First-principles data

PBEsol + transition-state theory with r2SCAN vibrations predicts that an adsorbed silicon atom on the Si-terminated surface of (101)-oriented C11b MoSi₂ (most stable termination, unreconstructed) (remark: the same calculation in r2SCAN missed its lab check on pure metals' adatoms; this ideal face wouldn't be stable in equilibrium) has a log10[Dd (cm²/s)] along [010] at T = 300 °C of -6.3. HSE06 on r2SCAN geometries predicts that the Al PKA in cubic aluminum antimonide [F4̄3m] (7.57 eV transferred to an atom coordinated to 4 Sb, single event, 144 atoms per cell, 0 K, initial momentum along [0.34 0.92 -1], 49° off the direction to a bonded atom, Al lying 4.2 Å downrange at a lateral offset of 1.1 Å) (remark: not checked against measurements) has a total formation energy of the relaxed residual defects of 4.93 eV. HSE06//r2SCAN+rVV10 predicts that the reaction Cl(g) → Cl(surface) on initially clean GaN(101̄0) after adsorption of 6.1 Cl atoms per nm² (0.99 nm² surface cell) (remark: not checked against measurements; a rebuilt layer, which a real surface needn't reach) has a mean reaction energy between zero coverage and this coverage of -2.68 eV. RPBE//rev-vdW-DF2 gives the reaction SiH3Cl* → SiH2Cl* + H* on Ni/Si-terminated NiSi(111) precovered with 1.9 acac per nm² (1.54 nm² cell, acac: acetylacetonate) (remark: not checked against measurements) an energy change of the surface reaction, each species adsorbed on its own of -0.79 eV. LAK on r2SCAN geometries predicts that an O atom (bonded to 3 Ga; 3.90 Å from the defect) at an O vacancy (charge 0; the missing O was bonded to 3 Ga; nearest metals Ga at 1.5 Å, Ga at 1.7 Å, Ga at 2.4 Å, Ga at 3.1 Å and Ga at 3.4 Å) in amorphous Ga-Zn oxide (Ga:Zn = 5:1) (remark: such values missed their lab check; a learned potential made the glass) has a C_Q (e²qQ/h) of ¹⁷O of 5.90 MHz. rev-vdW-DF2 gives the Ni(CO)₄* → Ni(CO)₃* + CO* reaction on nickel-terminated δ-Ni₂Si(100) (axes b < a < c) (remark: this method puts whole depositions too far uphill) an energy change of the surface reaction, each species adsorbed on its own of -1.90 eV. DD-PBE0 on r2SCAN geometries predicts that an extra Hf atom in hydrogenated amorphous silicon nitride (SiN:H) with 20% H (charge +2, Fermi level at mid-gap, mean over cells' lowest sites) (remark: not checked against measurements; the glass is a bond-switching model) has a dissolution energy with respect to a free Hf atom of -5.65 eV. r2SCAN+rVV10 with HSE06 band edges + a polaron self-interaction correction gives substitutional Sc on the Zn site (Sc_Zn) in tetragonal ordered Mg₀.₅Zn₀.₅Se [P4̄m2] (alloy with an ordered atomic arrangement) (remark: this method missed its lab check on levels) a ZPL (h⁺ capture at q = 0) of 2.40 eV, a relaxation energy for hole capture in charge state 0 of 0.35 eV, an average phonon energy for hole capture in charge state 0 of 28 meV, a Huang–Rhys factor S (lower bound, hole capture, q = 0) of 12.5, a classical hole capture barrier from the configuration coordinate diagram (initial charge 0) of 2.95 eV and an emission bandwidth at 300 K for hole capture by a center of charge 0 of 0.33 eV. r2SCAN on HSE06 geometries gives the complex formed by substitutional Sc on the Hf site and substitutional Si on the Hf site (Sc_Hf–Si_Hf) in orthorhombic hafnium oxide [Pca2₁] (charge 0, spin 1/2, about C1 symmetry, nucleus: Sc with 7 O at 2.03 to 2.57 Å, part of the defect, 2.57 Å from the atom with the most spin) (remark: transition-metal guests' couplings missed their lab check; a lower, rearranged state exists; the electron may be partly the host's own) an a_iso(⁴⁵Sc) of -1.33 MHz and a b(⁴⁵Sc) (where A∥ = a + 2b) of 0.90 MHz. HSE06 ΔSCF on r2SCAN geometries predicts that a Ga atom (with a share of the trapped electrons; neighbours O at 1.93, 1.94 and 2.00 Å; nearest metal In at 2.66 Å; 2.24 Å from the defect) at an O vacancy holding one H (charge -1; as H on metal; the missing O was bonded to 2 In and 1 Ga; nearest metals In at 2.0 Å, Ga at 2.2 Å, In at 2.3 Å, In at 3.4 Å and Ga at 3.6 Å) in non-crystalline In–Ga–Zn oxide with [In]:[Ga]:[Zn] = 3:1:1 (remark: not checked against measurements; a learned potential made the glass; metals trap two of the electrons, and in HSE06 such forms are almost never as stable as charge +1; without the cell's charged background, about 0.2 eV higher per unit of positive charge) has a Ga 2p core-level binding energy shift relative to the Ga average in the defect-free film of 0.13 eV. rev-vdW-DF2 gives the surface step Al(CH₃)₂ClI* → Al(CH₃)ClI* + CH₃* on Al-terminated ZrAl₃(110) with the D0₂₃ structure a TS Al···C distance (bond cleavage) of 3.70 Å, an imaginary frequency of the transition state (magnitude, rigid slab) of 30 cm^-1, a net atomic Bader charges summed over the adsorbate in the transition state of -0.78 e and a zero-point vibrational energy correction to the forward reaction barrier of -0.01 eV. rev-vdW-DF2 gives the dissociation of adsorbed HCHO into adsorbed HCO and H on (CH₃)₃CN-precovered Mo(110) (2.9 (CH₃)₃CN per nm²) (surface cell area 1.75 nm²) a TS C···H distance (bond cleavage) of 1.60 Å, an imaginary frequency of the transition state (magnitude, rigid slab) of 978 cm^-1, a net atomic Bader charges summed over the adsorbate in the transition state of -1.20 e and a zero-point vibrational energy correction to the forward reaction barrier of -0.13 eV.